First-principles data

Compound, Case, Theory, Remark, Result
gaseous Rh(acac)3, name: tris(acetylacetonato)rhodium, ωB97X-D3(BJ), -, Hirshfeld charge on the Rh atom 0.56 e; Hirshfeld charge on each acetylacetonato ligand -0.19 e
gaseous RhCp(C2Me2), name: (2-butyne)(cyclopentadienyl)rhodium, ωB97X-D3(BJ), -, Hirshfeld charge on the Rh atom 0.26 e; Hirshfeld charge on the cyclopentadienyl ligand -0.10 e; Hirshfeld charge on the 2-butyne ligand -0.15 e
gaseous Rh(OAc)2⁺, "singlet, cation of: bis(acetato)rhodium", ωB97X-D3(BJ), a ground state's spin is unsure, Hirshfeld charge on the Rh atom 0.80 e; Hirshfeld charge on each acetato ligand 0.10 e
gaseous RhF(NH2)⁺, "triplet, cation of: amidofluororhodium", ωB97X-D3(BJ), a ground state's spin is unsure, Hirshfeld charge on the Rh atom 0.94 e; Hirshfeld charge on the F atom -0.21 e; Hirshfeld charge on the amido ligand 0.27 e; Hirshfeld spin population on the Rh atom 1.38; Hirshfeld spin population on the F atom 0.08; Hirshfeld spin population on the amido ligand 0.54
gaseous RhI4, name: rhodium tetraiodide, ωB97X-D3(BJ), -, Hirshfeld charge on the Rh atom 0.23 e; least positive Hirshfeld charge on one I atom -0.10 e; most positive Hirshfeld charge on one I atom -0.02 e; Hirshfeld spin population on the Rh atom 0.53; lowest Hirshfeld spin population on one I atom 0.06; highest Hirshfeld spin population on one I atom 0.17
gaseous Rh(acac)(C2H4)⁺, "doublet, cation of: (acetylacetonato)(ethylene)rhodium", ωB97X-D3(BJ), -, Hirshfeld charge on the Rh atom 0.69 e; Hirshfeld charge on the acetylacetonato ligand 0.11 e; Hirshfeld charge on the ethylene ligand 0.20 e; Hirshfeld spin population on the Rh atom 0.96; Hirshfeld spin population on the acetylacetonato ligand 0.03; Hirshfeld spin population on the ethylene ligand 0.01